First-principles data

Ba3C6NF2 (R3m)
functional: DFT-r2SCAN
transparency bandwidth above the lowest plasmon energy: 0.66 eV
width of the photon-energy range with indefinite permittivity: 1.17 eV
C* (CIE L*C*h): 17
L* colour parameter: 34
a* (+ red, − green): 10
b*: -13